First-principles data

HSE06-D3(BJ)//r2SCAN+rVV10 predicts that the reaction AlBr2* + F* → Al vacancy + AlFBr2(g) at a top Al atom (originally bonded to 5 F) on fivefold-coordinated site on the α-AlF₃ (011̄2) surface (1.92 nm^2 surface supercell) (remark: not checked against measurements; a state may be metastable) has an E_des(etch product) of 4.08 eV.